vanadium tungsten boride (V3W3B4) in Amm2, no. 38 by r2SCAN meta-GGA => bulk modulus 318 GPa
Fe4O3F5 in Cm, no. 8 by r²SCAN+U => shortest Fe–O bond length 1.86 Å, shortest Fe–F bond length 1.95 Å